Ga6P5As (space group P3m1, trigonal), Si_P (site 1 of 5), with 6.67% silicon | DFT (PBEsol) | a: 3.878 angstrom | c-axis lattice parameter: 18.95 angstrom | average distance from the impurity site to the 4 nearest atoms: 2.370 angstrom | ΔV_atom/V_atom: 0.391 %
WNbS2Se2 (space group P3m1, trigonal), P_S (next to 3 Nb), 1/8 substitution | PBE+D3(BJ) | DOS near EF (about ±0.4 eV): 0.382 states/eV per atom
Nb2CP (space group P63/mmc), (11-20) surface, 4.9 Å film | DFT (r2SCAN) | workfunction: 4.3 eV
InAs, (110)-oriented slab, roughly 9 Å in thickness, outermost As sites occupied by P | PBE+D4 | electron affinity (EA): 4.2 eV